Calculated properties

r²SCAN gives the mixed threading dislocation in zinc oxide (space group P63mc) (1/3⟨11-23⟩ dislocation on (1-100), line parallel to [0001], energetically preferred core among those found, dipole separation 17 Å) (remark: not checked against measurements; the lowest core is split in two, so its energy depends on the cell) an average core energy of the two nonequivalent dislocation cores, with core cutoff radius equal to the Burgers vector magnitude b of 1.009 eV/Å and an E_core + Eel per unit length, mean of two different cores of 1.624 eV/Å.
r2SCAN+rVV10 gives t-ZrO2 (space group P42/nmc) with 6.25% Ce placed in adjacent cation planes in turn, the planes perpendicular to c of the polar phase (σ = 0, Zr30Ce2O64 supercell) a Ce effective coordination number of 7.7, an average bond distance of Ce to its bonded neighbors of 2.296 Å, a Zr effective coordination number of 6.7, an average bond distance of Zr to its bonded neighbors of 2.158 Å, an O effective coordination number of 3.4 and an average bond distance of O to its bonded neighbors of 2.166 Å.
a collision-limit estimate on CCSD(T)//PBE0-D3(BJ) predicts that the gas-phase reaction BiMe2Et → BiMe2 + Et (remark: not checked against measurements) has an upper-bound log10 k(p→∞) at 200 °C, with k in s⁻¹ of -3.3, an upper-bound log10 k(p→∞) at 300 °C, with k in s⁻¹ of 0.6 and an upper-bound log10 k(p→∞) at 400 °C, with k in s⁻¹ of 3.4.
binary-encounter-Bethe (BEB) theory on Hartree-Fock orbitals with an ωB97M-V threshold predicts that gaseous CuH(acac) (name: (acetylacetonato)hydridocopper) (remark: not checked against measurements; Hartree-Fock's electronic state may differ from DFT's) has a 10 eV total electron ionisation (EI) cross-section of 0.195 Å², a 12 eV total electron ionisation (EI) cross-section of 0.695 Å², a 15 eV total electron ionisation (EI) cross-section of 1.79 Å², a 20 eV total electron ionisation (EI) cross-section of 4.68 Å², a 30 eV total electron ionisation (EI) cross-section of 9.59 Å² and a 50 eV total electron ionisation (EI) cross-section of 14.3 Å².
r2SCAN with a full core hole predicts that an O atom (neighbours Ga at 1.84 Å (which has 4 O), Zn at 2.04 Å (4 O), Zn at 2.07 Å (5 O), In at 2.15 Å (6 O)) in amorphous multicomponent oxide with In, Ga and Zn cations in a mole ratio of 3:1:1 (defect-free quenched configuration #2, spectral broadening 1 eV, measured ZnO peak used as the energy calibration standard) (remark: such values missed their lab check; a learned potential made the glass) has an oxygen K-edge XAS onset (0.25 Mb cross-section threshold) of 532.76 eV, a center of mass of the O K-edge XAS spectrum between 528 and 548 eV of 538.61 eV, an O K-edge NEXAFS peak position (1st of 2) of 535.1 eV and an O K-edge XAS peak position (peak 2 of 2) of 537.9 eV.
HSE06 on r2SCAN geometries gives an O atom (bonded to 1 In, 1 Ga and 2 Zn; 3.38 Å from the defect) at interstitial H (charge -1; as H on metal; nearest metals Zn at 1.6 Å, In at 1.9 Å, Zn at 2.6 Å, Ga at 3.0 Å and In at 3.3 Å) in amorphous form of InGaZnO4 (remark: such values missed their lab check; a learned potential made the glass; usually not the lowest form at this charge) a C_Q(¹⁷O) of 3.47 MHz.
GGA-PBEsol predicts that Cu substituting for Al at the Σ5 (310)[001] symmetric tilt grain boundary in L12 Al3Sc (0.95 solute atoms per nm²) (remark: not checked against measurements) has a most-stable-site segregation energy, bulk Al3Sc same-site reference, negative when bound of -0.65 eV.
rev-vdW-DF2//r2SCAN+rVV10 predicts that the etch step CF3I(g) → CF3 (on 1 O and 1 Ti) + I (on 1 Ti) (CF3I breaking its C-I bond) on clean TiO2(110) (rutile) (in-plane supercell area: 1.15 nm2) (remark: not checked against measurements; sensitive to the slab's thickness) has an intrinsic barrier from the adsorbed state of 1.92 eV, an ETS − E_separated reactants of 1.41 eV, a reverse barrier of 3.11 eV and an overall barrier (largest rise from any state to a later one) of 1.92 eV.
GGA-PBEsol gives the band of the rock of CH3 bonded to N (mixed with the antisymmetric deformation of CH3 bonded to N; the highest in wavenumber of 5 such; one mode per cell) at the reacting site after the step O-H* + SiMe2(NMe2)2 → O-SiMe(NMe2)2* + CH4 on α-cristobalite SiO2(101) with a single-silanol density of 4.9 nm⁻² (slab model with a cell area of 1.6 nm²) (remark: not checked against measurements; the product may have lower forms) a per-cell infrared absorption intensity for light polarized normal to the surface of 3.7 km/mol.
scalar-relativistic PBE0 predicts that an isolated neutral Te–Hf atom pair (lowest electronic state found, head-on collision, vs. center-of-mass energy) (remark: not checked against measurements; lacks spin-orbit coupling, which matters here) has a turning-point distance for a collision energy of 1 eV of 1.978 Å, a turning-point distance for a collision energy of 3 eV of 1.915 Å, a turning-point distance for a collision energy of 10 eV of 1.770 Å, a turning-point distance for a collision energy of 30 eV of 1.552 Å and a turning-point distance for a collision energy of 100 eV of 1.255 Å.
transition-state theory on optB88-vdW//r2SCAN+rVV10 gives the reaction Hf(OtBu)4 → Hf(OtBu)3* + OtBu* (Hf(OtBu)4 = tetrakis(tert-butoxo)hafnium) at a full inhibitor layer of (dimethylamino)trimethylsilane (bound by SiMe3(NMe2) → SiC5H14N* + ½ H2; 1.9 per nm²) on bare (0001) face of ruthenium (1.57 nm² slab cell, gas phase at 10 Pa) (remark: not checked against measurements; from a constrained structure, not a true saddle; the final products' energy is unknown; the inhibitors move aside, over an unknown barrier; with estimated vibrations) a log10 of the net rate per site in s⁻¹ at 150 °C, ignoring competing reactions of -29.8, a log10 of the net rate per site in s⁻¹ at 250 °C, ignoring competing reactions of -25.2 and a log10 of the net rate per site in s⁻¹ at 350 °C, ignoring competing reactions of -21.9.
CCSD(T)//ωB97X-D3(BJ) gives gaseous RhCl(PF3) (name: chloro(trifluorophosphine)rhodium) (remark: not checked against measurements) a negative-ion vertical detachment energy of 3.55 eV.